HSE run on CdBe₂SSe₂ in Cmc2₁ finished: formation energy per atom = -0.90 eV/atom
HSEsol run on InGa4Sb2P3 in Cm finished: volume = 23.9 Å³/atom